- interstitial C atom close to the interface between SiO2 and 4H-SiC(1-100), 1.0 Å into the amorphous SiO2 from interface 2, bonded to 1 C + 3 Si at charge +2, bonded to 1 C + 2 Si at charge -2: HSE06 (remark: one site in one model; this method missed its lab check) isotropic C-13 HFC of the atom with the most spin, q = -1 65.5 MHz